RPBE gives the Σ67 (337)[1-10] symmetric tilt grain boundary in fluorite NiSi2 (remark: not checked against measurements; a lower structure may exist; may depend on the cell's size) a work of separation (W_sep) of 1.57 J/m2.

HSE06 predicts that the Σ61 (650)[001] symmetric tilt grain boundary in diamond-cubic Si (remark: not checked against measurements; may depend on the cell's size) has a work of separation (W_sep) of 2.88 J/m2.

r2SCAN gives the (221) symmetric tilt grain boundary with tilt axis [11̄0] in C11b WSi₂ (remark: not checked against measurements) a work of separation (W_sep) of 3.30 J/m2.

RPBE predicts that the Σ43 (761)[-111] symmetric tilt grain boundary in fcc Rh (remark: not checked against measurements; a lower structure may exist; may depend on the cell's size) has a work of separation (W_sep) of 3.19 J/m2.

PBEsol predicts that fcc Ir Σ3 (441)/(225) [11̄0] asymmetric tilt grain boundary (remark: not checked against measurements) has a work of separation (W_sep) of 5.57 J/m2.

PBEsol predicts that the (011) twin boundary of C54-type TiSi₂ (with a the shortest axis and c the longest) (remark: not checked against measurements) has a work of separation (W_sep) of 4.16 J/m2.

PBEsol predicts that the (404̄1) twin boundary of WC (WC structure) (remark: not checked against measurements; a lower structure may exist) has a work of separation (W_sep) of 4.95 J/m2.

r2SCAN gives the C11b MoSi₂(110)/F/C11b MoSi₂(110) junction with 7.1 F atoms/nm² (listed from the bottom up, close-packed rows parallel) (remark: this method missed its lab check; an idealized interface; the parted faces rebuild; a lower structure may exist) a work of separation for the easiest cleavage plane of 2.18 J/m2.

RPBE gives the Σ19 (32-50) twin boundary in WC-type TaN (remark: not checked against measurements; a lower structure may exist) a work of separation (W_sep) of 3.37 J/m2.

PBEsol predicts that the bcc W(110) / 7 O atoms per nm² / fcc Cu(111) junction (listed from the bottom up, matched at 14:18 surface cells, strained by up to 1.3%, each crystal's close-packed rows turned from the last one's by 6°) (remark: the same calculation in r2SCAN missed its lab check; an idealized interface) has a work of separation for the easiest cleavage plane of 2.03 J/m2.

r2SCAN gives the Σ15 (5-12)[11-2] symmetric tilt grain boundary in L12 Al3Sc (remark: not checked against measurements) a work of separation (W_sep) of 2.15 J/m2.

r2SCAN gives the Σ3 (112) twin boundary in B20 CoSi (remark: not checked against measurements; r2SCAN probably overstates its magnetism) a work of separation (W_sep) of 3.60 J/m2.

r2SCAN gives the Σ17 (334)[1-10] symmetric tilt grain boundary in fcc Au (remark: not checked against measurements; a lower structure may exist; the work of separation may be too high; may depend on the cell's size) a work of separation (W_sep) of 1.59 J/m2.

PBEsol predicts that [12̄10]-tilt (101̄3) symmetric grain boundary in hexagonal close-packed zirconium (remark: not checked against measurements; the work of separation may be too high) has a work of separation (W_sep) of 3.60 J/m2.

r2SCAN predicts that the Σ = 17 [11̄0](223) symmetrical tilt boundary in diamond cubic germanium (remark: not checked against measurements; a lower structure may exist; may not be converged; may depend on the cell's size) has a work of separation (W_sep) of 1.96 J/m2.

RPBE gives the (20-23)[1-210] symmetric tilt grain boundary in hcp Ru (remark: not checked against measurements) a work of separation (W_sep) of 4.08 J/m2.

RPBE gives the Σ9 (111)/(-1-15)[1-10] asymmetric tilt grain boundary in rock-salt TaC (remark: not checked against measurements) a work of separation (W_sep) of 3.40 J/m2.

RPBE gives the [11̄0] symmetric tilt grain boundary Σ19(331) in bcc tantalum (remark: not checked against measurements; may depend on the cell's size) a work of separation (W_sep) of 3.64 J/m2.

r2SCAN gives the [11̄0] symmetric tilt grain boundary Σ19(116) in bcc niobium (remark: not checked against measurements) a work of separation (W_sep) of 3.98 J/m2.

r2SCAN predicts that the Σ5 (210)[001] symmetric tilt grain boundary in CsCl-type RhAl (remark: not checked against measurements) has a work of separation (W_sep) of 3.05 J/m2.

PBEsol predicts that the Σ5 (210)[001] symmetric tilt grain boundary in CsCl-type IrAl (remark: not checked against measurements) has a work of separation (W_sep) of 3.73 J/m2.

RPBE gives [11̄00]-tilt (112̄4) symmetric grain boundary in hexagonal close-packed osmium (remark: not checked against measurements) a work of separation (W_sep) of 5.03 J/m2.

r2SCAN gives the beta-Sn [010](102) STGB (remark: not checked against measurements; r2SCAN puts another bulk phase lower; a lower structure may exist; may depend on the cell's size) a work of separation (W_sep) of 0.69 J/m2.

PBEsol gives the Σ7 (321)[-111] symmetric tilt grain boundary in fcc Al (remark: not checked against measurements) a work of separation (W_sep) of 1.75 J/m2.